Calculated properties

With DD-r2SCAN, we obtain for Mn on Al's site in rhombohedral LaAlO3 [R-3c] (in its lowest form at each charge) (remark: rough, as the host's stress is far from linear; not checked against measurements) a dε(+1/0)/dP, referenced to the VBM of 33 meV/GPa and a pressure coefficient of EC − ε(+1/0) of -41 meV/GPa.